{"compound": "rhombohedral WRu3Ge4", "space_group": "R3", "method": "DFT-PBEsol", "calculated band gap Eg [eV]": 0.0}
{"compound": "Ti2Te", "space_group": "C2/m", "method": "vdW-DF-C09", "calculated band gap Eg [eV]": 0.0}